Calculated properties

According to HSE06, FeLi$_2$P$_4$O$_{12}$ in Pmna, #53 has a calculated min. direct gap of 4.50 eV, a density ρ of 2.77 g/cm3 and an energy above the convex hull of competing phases of 5 meV/atom.